Q: What does a learned potential, harmonic, on a structure that the potential relaxed and DFT didn't give for LiBF4 (lithium borofluoride) in Pmn21?
A: The wavenumber of the lowest-lying q = 0 optical phonon computed with an ML potential (negative for an unstable mode) is 87 cm-1, the highest Γ-point phonon frequency without LO-TO splitting (machine-learning potential) is 1159 cm-1, the lowest vibrational wavenumber among modes that double the unit cell (machine-learned force field, negative when imaginary) is 75 cm-1, the frequency of the most unstable phonon mode with a machine-learned interatomic potential (negative, or 0 if all modes are stable) is 0 cm-1, the maximum phonon frequency (machine-learning potential) is 1251 cm-1 and the first moment of the normalised phonon DOS from a machine-learned potential is 452 cm-1.